Computed values

Formula, Space group, Theory, Computed optimally tuned hybrid-functional separation between the lowest direct gap and the fundamental gap [eV]
Cs3GaO3 (cesium gallium oxide), "C2/m, #12", "an optimally tuned hybrid (PBE-based, with a spin-orbit correction)", 0.00
cadmium pyroborate, "P-1, #2", "an optimally tuned hybrid (PBE-based, with a spin-orbit correction)", 0.02
CuZn3InS5 (copper zinc indium sulfide), "P1, #1", "an optimally tuned hybrid (PBE-based, with a spin-orbit correction)", 0.00
pyrochlore lanthanum stannate, -, "an optimally tuned hybrid (PBE-based, with a spin-orbit correction)", 0.00
zinc silicate, "R-3, #148", "an optimally tuned hybrid (PBE-based, with a spin-orbit correction)", 0.00
MgHgO2, R-3m, "an optimally tuned hybrid (PBE-based, with a spin-orbit correction)", 0.53
3R-cuprous aluminate, -, "an optimally tuned hybrid (PBE-based, with a spin-orbit correction)", 0.42
copper magnesium tin selenide, "I-4, #82", "an optimally tuned hybrid (PBE-based, with a spin-orbit correction)", 0.00
GaAl3O6 (gallium aluminum oxide), "P-1, #2", "an optimally tuned hybrid (PBE-based, with a spin-orbit correction)", 0.16
pyrochlore lutetium titanate, "Fd-3m, #227", "an optimally tuned hybrid (PBE-based, with a spin-orbit correction)", 0.02
Bi2Zr4O11 (bismuth zirconium oxide), "C2/c, #15", "an optimally tuned hybrid (PBE-based, with a spin-orbit correction)", 0.21
Mg2CdZnSe4, I-42m, "an optimally tuned hybrid (PBE-based, with a spin-orbit correction)", 0.00